Simulation summary

the Σ7 (111) twist grain boundary in fcc Cu
functional: DFT-r2SCAN
minimum Cu–Cu separation: 2.35 Å